PET-OMat-S (machine-learned potential) gives Pb4Te3Se (Pm-3m) (remark: doubtful: the cell and its end members may not have kept one structure) a mixing energy relative to PbSe and PbTe in the Fm-3m structure of 17.77 meV atom⁻¹.

PW91 gives Pb4TeSe3 (Pm-3m) a mixing energy relative to PbSe and PbTe in the Fm-3m structure of 24.74 meV atom⁻¹.